## SiO₂ on 4H-SiC(0001) and (000-1), Si vacancy with added 2 H (charge -1; spin moment 1 μB; 3.4 Å into the 4H-SiC from the interface at the Si face (0001) of 4H-SiC; nearest its centre are H at 0.8 Å, H at 0.8 Å and C at 1.9 Å) in a stack
PBEsol on HSE06 geometries results
remark: atoms' shifts narrowly missed their lab check; one small model of the interface
initial-state Si 2p binding-energy shift caused by the defect (one atom 3.0 Å from the defect's centre): -0.80 eV
initial-state Si 2p binding-energy shift caused by the defect (mean over 3 atoms 3.1 Å from the defect's centre): -0.48 eV
initial-state Si 2p binding-energy shift caused by the defect (mean over 2 atoms 3.3 Å from the defect's centre, the lower in value of 2 sorts there): -0.85 eV
initial-state Si 2p binding-energy shift caused by the defect (mean over 2 atoms 3.3 Å from the defect's centre, the higher in value of 2 sorts there): -0.53 eV
initial-state C 1s binding-energy shift caused by the defect (mean over 2 atoms 3.7 Å from the defect's centre): -0.42 eV